[PBEsol] Ba2ZrPbO6 (space group P4/mmm), +2% uniaxial strain along [001] (remark: doubtful): hole conductivity effective mass (directional harmonic mean) = 0.852 m₀
[SevenNet-l3i5+D3(BJ) (machine-learned potential)] monoclinic La2Sc2N3F3 (space group No. 6): minimum optical phonon frequency ω_min at the Γ point (imaginary modes negative) = 56.71 cm^-1
[PBEsol] monoclinic AgS (space group No. 15), -0.8% biaxial strain in the (001) plane: longest S bond length in the first coordination shell = 2.514 Å, relative change in the (001) interplanar spacing = 0.948 %
[PBE0] orthorhombic GeSi2O6 (space group No. 21), at 3 GPa: calculated lowest direct band-gap energy E_dir = 7.253 eV
[revPBE] tetragonal Ge2AlTaO6 (space group No. 123): volume per atom = 11.8 Å³/atom
[HSE06] GeBi3InSe7 (space group P3m1): calculated band-gap energy = 1.00 eV
[LDA] zincite (zinc monoxide), +1% uniaxial strain along [1-100]: mean lateral strain ε_lat = -0.376 %
[PBE] Cd4SeTe3 (space group P4/mmm): near-Fermi-level density of states (DOS, window half-width ≈ 0.2 eV) = 0.384 states/eV per atom, Voigt–Reuss–Hill shear modulus = 22.53 GPa, polycrystalline Young's modulus (Hill) = 58.67 GPa, single-crystal elastic constant C11 = 78.22 GPa, single-crystal elastic constant C12 = 40.78 GPa, single-crystal elastic constant C13 = 30.37 GPa